Simulation summary

BaSrPtZn (R3m), Ca substituting for Sr, 1 in 7 by HSE06 hybrid DFT → N(E) within ~0.4 eV of E_F 0.584 states/eV per atom
Sc4Ga3Si (Pmm2) by DFT (PBEsol) → N(E) within ~0.4 eV of E_F 0.741 states/eV per atom
Ba3Ca (C2/m), Hf substituting for Ca, 1 in 8 by DFT (PBEsol) → N(E) within ~0.4 eV of E_F 1.718 states/eV per atom
1T-VSe2 (P-3m1) by DFT-LDA → N(E) within ~0.4 eV of E_F 0.739 states/eV per atom, spin polarization near the Fermi level 15.56 %, highest spin moment of any atom 0.682 Bohr magnetons
Sr3In8Sn3 (C2/m), neutral V_Sn defect (12-fold site), 28-atom cell by HSE06 hybrid DFT → N(E) within ~0.4 eV of E_F 0.343 states/eV per atom
Y8GeSe3S3 (R-3m), neutral V_Y defect (5-fold site), 30-atom cell by r2SCAN meta-GGA → N(E) within ~0.4 eV of E_F 0.393 states/eV per atom
ZrFe4Au (F-43m) by BLYP → N(E) within ~0.4 eV of E_F 0.947 states/eV per atom, spin polarization near the Fermi level -40.75 %, highest spin moment of any atom 2.094 Bohr magnetons
Y2Ir4Ge3Si (P-4m2) by N12 → N(E) within ~0.4 eV of E_F 0.497 states/eV per atom
Zr6Pb2O (P4/mnc) by DFT-LDA → N(E) within ~0.4 eV of E_F 0.738 states/eV per atom
LaScGa6 (P4/mmm), neutral N_i defect, 32-atom cell by SOGGA → N(E) within ~0.4 eV of E_F 0.446 states/eV per atom
YPd5Ga (P4/mmm), neutral Ga_i defect, 28-atom cell by r2SCAN+D3(BJ) → N(E) within ~0.4 eV of E_F 0.207 states/eV per atom
La4BiTe7 (P-4m2), neutral Bi_Te defect (site 4 of 5), 24-atom cell by DFT (PBEsol) (remark: doubtful) → N(E) within ~0.4 eV of E_F 0.291 states/eV per atom
ZrNbMn4 (P-3m1) by HSE06 hybrid DFT → N(E) within ~0.4 eV of E_F 0.519 states/eV per atom, spin polarization near the Fermi level -9.30 %, highest spin moment of any atom 3.780 Bohr magnetons
MgLa2YO (P4/mmm), S_O defect, 1 in 6 by HISS → N(E) within ~0.4 eV of E_F 0.714 states/eV per atom
YSc2S3 (P-3m1) by r2SCAN meta-GGA → N(E) within ~0.4 eV of E_F 0.504 states/eV per atom
BaCaMgAu2 (I-4m2), Zn_Mg defect, 1 in 5 by r2SCAN+SOC → N(E) within ~0.4 eV of E_F 0.570 states/eV per atom
Zr2NbMo3N6 (P312), Hf_Zr defect (site 1 of 2), 1 in 6 by DFT (PBEsol) → N(E) within ~0.4 eV of E_F 0.375 states/eV per atom
Co2AlSi2 (P-3m1), Au_Co defect, 1 in 12 by r2SCAN meta-GGA → N(E) within ~0.4 eV of E_F 0.243 states/eV per atom
Y2CuZnAs2O2 (P-4m2) by HSE06 hybrid DFT → N(E) within ~0.4 eV of E_F 0.147 states/eV per atom
IrIn6Se2S (P1), Sn_In defect (site 6 of 6), 16.7% Sn by mBEEF → N(E) within ~0.4 eV of E_F 0.149 states/eV per atom
Nb10Si7 (P-31m), Ga_Si defect (6-fold site), 1 in 14 by HSE06 hybrid DFT → N(E) within ~0.4 eV of E_F 0.388 states/eV per atom
Zr5Ag (P4/mmm), neutral V_Zr defect (site 1 of 3), 24-atom cell by mBEEF → N(E) within ~0.4 eV of E_F 1.069 states/eV per atom
Ag5Cu6Al (Cm) by AM05 (remark: doubtful) → N(E) within ~0.4 eV of E_F 0.274 states/eV per atom
anti-ThCr2Si2-type La2BiO2, neutral V_Bi defect, 25-atom cell by HSE06 hybrid DFT → N(E) within ~0.4 eV of E_F 0.188 states/eV per atom